Computed values

Compound & Functional & Remark & Excess energy of C on an interstitial site over the most favorable C configuration there [eV] \\
\hline
C diffusion along the Σ9 (111)/(-1-15)[1-10] asymmetric tilt grain boundary in fcc Cu & r2SCAN meta-GGA & this method missed its lab check; metastable, as the host can rebuild around the defect & 0.00 \\